a-Si-Al-Ca-O (cation ratio Si:Al:Ca = 38:37:25)
functional: r2SCAN
remark: a learned potential made the glass
dielectric constant κ (static): 7.197

a-(Al0.54La0.46)2O3
functional: r2SCAN
remark: a learned potential made the glass
dielectric constant κ (static): 16.118